Simulation summary

Formula & Symmetry & System & Functional & Remark & Result \\
\hline
SSbSc2 & Pmmn, No. 59 & - & r²SCAN & - & bulk modulus K 80 GPa \\
AlIn5P5Sb & Pmm2, No. 25 & +2% uniaxial strain along [100] & r²SCAN & - & longest Al–X distance (X = first-shell neighbor) 2.447 angstrom; avg. transverse strain ε_T -0.552 % \\
Pb3Zn2S5 & I-4m2 & - & LAK & - & mean atomic volume 29.2 Å3/atom \\
CH4 & I-43m, No. 217 & - & non-SCC DFTB+LJ (tight binding) & doubtful & m_e* 5.01 m₀ \\
FeCo3 & Pmmn & - & PET-OMat-S (machine-learned potential) & - & Hill shear modulus 71.85 GPa; E_Hill 184.4 GPa; maximum zone-centre vibrational frequency of the computational cell 276.5 cm^-1; ν_VRH 0.283; longitudinal acoustic velocity (polycrystalline average) 5.205 km s⁻¹; polycrystalline transverse sound velocity 2.862 km s⁻¹ \\
Zr2Ru3Ni & R-3m & - & r²SCAN & - & mean atomic volume 15.7 Å3/atom \\
LuMnRh2 & Pmmm & - & PET-OMat-S (machine-learned potential) & - & Debye temperature derived from elastic moduli 310.7 K \\
As3Ga4In3P4 & R3m, No. 160 & - & SevenNet-l3i5 (machine-learned potential) & - & softest optical mode frequency at q = 0 (negative if unstable) 32.10 cm^-1 \\